Simulation summary

β-Si$_3$N$_4$ (P6$_3$/m), interstitial O atom complexed with O substituting for N, most stable geometry for each charge state / HSE06 (remark: the supercell may bias an open shell's anisotropy; not checked against measurements) / change in defect formation energy at -1.5% volumetric strain under hydrostatic deformation, charge state 0: 70 meV / change in defect formation energy at +1.5% volumetric strain under hydrostatic deformation, charge state 0: -77 meV / strain-induced shift in formation energy under -2% in-plane biaxial strain on (001), charge state q = 0: 241 meV / strain-induced shift in formation energy under +2% in-plane biaxial strain on (001), charge state q = 0: -336 meV / change in defect formation energy at -1% strain under uniaxial stress along [100] for charge state 0, most favorable orientation: 35 meV / change in defect formation energy at +1% strain under uniaxial stress along [100] for charge state 0, most favorable orientation: -62 meV